Simulation summary

At the DFT-PBEsol level, trigonal KLa₂PaO₆ (space group P3̄m1, no. 164) (temperature: 300) shows a proportion of heat-carrying phonon scattering caused by 4-phonon interactions at room temperature (Peierls-Boltzmann equation, DFT-PBEsol) of 9 % and a MFP above which phonons contribute half of κL at room temperature from the Boltzmann transport equation with PBEsol of 13.5 nm.